Calculated properties

HISS run on V_In near the HfO2/In-terminated InAs(001) interface, 6.7 Å into the InAs from interface 2, the lower cation-terminated (001) face of InAs against HfO2, at a site bonded to 4 As (remark: one site in one model; shallow levels aren't counted; the defect moves or rebonds away from this site) finished: equilibrium trap charge state with the Fermi level at Ev of InAs = 3 e, lowest-energy charge state with the Fermi level at the InAs CBM = 1 e